The band of the Hf-Cl stretch of Cl bonded to Hf (mixed with the Hf-O stretch of OH bonded to Hf and Si; the lower in wavenumber of 2 such; one mode per cell) at the reacting site after the step O-HfCl3* + MeOH → O-HfCl2(OMe)* + HCl (earlier: HfCl4 binds at O-H and loses Cl as HCl) on low-cristobalite SiO2(101) (single-silanol coverage: 4.9 nm⁻²) (1.6 nm² per periodic cell) was studied in r2SCAN+rVV10 (remark: such values missed their lab check in r2SCAN+rVV10; the product may have lower forms; less sure, as it couples to atoms that were held), where its harmonic vibrational wavenumber ν̃ equals 332 cm^-1 and its vibrational wavenumber in the harmonic approximation with hydrogen exchanged for deuterium equals 320 cm^-1.